Crystal	Space group	Case	Functional	Remark	Result
elemental silicon	-	Cl_i–Sb_Si pair, net spin 1 μB at charge +1 and 0 μB at charge 0, in a metastable form at charge 0	DD-r2SCAN	one charge is never the lowest (negative U); the pair isn't bound at some charges; one vibration describes it poorly; such values missed their lab check	Huang-Rhys parameter for charge state +1, from the relaxed geometry of charge state 0 20; effective mode energy in charge state +1, one-dimensional +1/0 configuration coordinate 14 meV; Huang-Rhys parameter for charge state 0, from the relaxed geometry of charge state +1 17; effective mode energy in charge state 0, one-dimensional +1/0 configuration coordinate 14 meV; free-to-bound emission linewidth at 0 K (electron capture in charge state +1) 0.03 eV; emission FWHM at 0 K for hole capture in charge state 0 0.07 eV
monoclinic hafnium(IV) oxide	-	Ag_Hf center, net spin 0 μB at charge +1 and 1 μB at charge 0	HISS	one charge is never the lowest (negative U); one vibration describes it poorly; from an extrapolated curve; such values missed their lab check	Huang-Rhys parameter for charge state +1, from the relaxed geometry of charge state 0 49
α-quartz silicon(IV) oxide	P3_221	Fe_i center, net spin 3 μB at charge +1 and 4 μB at charge 0, in a metastable form at charge +1	DD-r2SCAN	one vibration describes it poorly; from an extrapolated curve; such values missed their lab check	Huang-Rhys parameter for charge state 0, from the relaxed geometry of charge state +1 100
aluminium nitride	-	N_Al center, net spin 1 μB at charge -1 and 2 μB at charge -2	HSE06	one vibration describes it poorly; such values missed their lab check	Huang-Rhys parameter for charge state -1, from the relaxed geometry of charge state -2 20; effective mode energy in charge state -1, one-dimensional -1/-2 configuration coordinate 72 meV; effective mode energy in charge state -2, one-dimensional -1/-2 configuration coordinate 34 meV; emission FWHM at 0 K for hole capture in charge state -2 0.41 eV
β-gallium sesquioxide	C2/m	Te_O center, on the O site with 3 Ga neighbours at a mean 1.91 Å, net spin 0 μB at charge +4 and 1 μB at charge +3	HSE06	the same atoms are lower as another defect; a lower electronic state was found; one charge is never the lowest (negative U); one vibration describes it poorly; such values missed their lab check	Huang-Rhys parameter for charge state +4, from the relaxed geometry of charge state +3 38; effective mode energy in charge state +4, one-dimensional +4/+3 configuration coordinate 46 meV; effective mode energy in charge state +3, one-dimensional +4/+3 configuration coordinate 34 meV
β-trisilicon tetranitride	P6_3/m	Cd_Si center, net spin 1 μB at charge +1 and 2 μB at charge 0	r2SCAN	the spin is unsure; a lower electronic state was found; one vibration describes it poorly; one charge would lose its carrier to a band; from an extrapolated curve; such values missed their lab check	Huang-Rhys parameter for charge state +1, from the relaxed geometry of charge state 0 76
ordered Hf0.5Zr0.5O2	Pc	V_Zr center, net spin 0 μB at charge -2 and 1 μB at charge -3, in a metastable form at charge -3	DD-r2SCAN	a lower electronic state was found; one charge is never the lowest (negative U); one vibration describes it poorly; such values missed their lab check	Huang-Rhys parameter for charge state -2, from the relaxed geometry of charge state -3 33; effective mode energy in charge state -2, one-dimensional -2/-3 configuration coordinate 88 meV; effective mode energy in charge state -3, one-dimensional -2/-3 configuration coordinate 47 meV
HfSiO4	I41/amd	P on Si's site, net spin 1 μB at charge -4 and 0 μB at charge -5	DD-r2SCAN	it has rearranged away from the named sites; one charge is never the lowest (negative U); an unsure charge correction; one vibration describes it poorly; such values missed their lab check	Huang-Rhys parameter for charge state -4, from the relaxed geometry of charge state -5 34; effective mode energy in charge state -4, one-dimensional -4/-5 configuration coordinate 55 meV; Huang-Rhys parameter for charge state -5, from the relaxed geometry of charge state -4 59; effective mode energy in charge state -5, one-dimensional -4/-5 configuration coordinate 30 meV; emission FWHM at 0 K for hole capture in charge state -5 0.50 eV